Computed values

ScAl [Pm-3m, No. 221], solute Cd atoms, element-rich limits at μ_i = μ_i(pure element) or where a vacancy formation energy reaches zero, other compounds neglected by PBEsol on r2SCAN geometries (remark: the same calculation in r2SCAN missed its lab check; this route is in doubt) => equilibrium activation energy of diffusion by Sc vacancies, from its most stable site (Sc-rich) 4.56 eV, equilibrium activation energy of diffusion by Al vacancies, from its most stable site (Sc-rich) 3.19 eV, equilibrium activation energy of diffusion by Sc vacancies, from its most stable site (Al-rich) 1.83 eV, equilibrium activation energy of diffusion by Al vacancies, from its most stable site (Al-rich) 4.19 eV